Calculated properties

When the (0001) surface plane of β-Ge3N4 (4.6 Å slab) is calculated with PBEsol+D3 (remark: doubtful: it includes the strain energy of another functional's geometry), the E_surf is 2.38 J/m2.

When ordered Na0.5Li0.5BaPdH3 (P-3m1, No. 164) is calculated with WC, the E_form is -0.47 eV/atom.